Calculated properties

Hf1 O6 Sn1 Zn2 (space group No. 8) was studied in DFT (PBE), where its energy of mixing from ZnSnO3 and ZnHfO3 in the C2/m structure equals 3.931 meV/atom.